amorphous SiO2–HfO2 dielectric stack incorporating a layer of Ba–Ti–O with cation fractions of 50% Ba and 50% Ti by DFT (r2SCAN) (remark: a learned potential made the glass) → increase in total thickness (Δd) 2.79 angstrom, energy per cation with respect to the bulk crystalline oxide -0.958 eV
stack with Ba oxide between amorphous SiO2 and amorphous HfO2 by DFT (r2SCAN) (remark: a learned potential made the glass) → increase in total thickness (Δd) 3.11 angstrom, energy per cation with respect to the bulk crystalline oxide -1.42 eV